Calculated properties

cyclo[CH(SiH₂)CHCHCHCH] adsorbed on MoSi₂(112), tetragonal polymorph, Si-terminated; optB88-vdW//rev-vdW-DF2 (remark: the same calculation in rev-vdW-DF2 missed its lab check; the surface itself rearranges; some starts fell apart, so it may be short-lived); formation energy (against SiH4(g), CH4(g) and H2(g)): 4.08 eV
CH₃C(O)CHC(CH₂)O on the mixed nickel/silicon-terminated NiSi (111) surface; r2SCAN+rVV10//rev-vdW-DF2 (remark: the same calculation in rev-vdW-DF2 missed its lab check); formation energy (against CH4(g), H2O(g) and H2(g)): 3.82 eV
CH₃CO/Mo(110); RPBE//rev-vdW-DF2 (remark: the same calculation in rev-vdW-DF2 missed its lab check); formation energy (against CH4(g), H2O(g) and H2(g)): 1.64 eV
O-site N dopant in amorphous InGaZnO (In/Ga/Zn = 10/1/1), averaged over sites, EF = CBM, ½N₂ and ½O₂ references; HISS (remark: a learned potential made the glass; not checked against measurements, and a related check on crystals missed; a single hole may be bound too weakly); formation energy (charge 0): 4.74 eV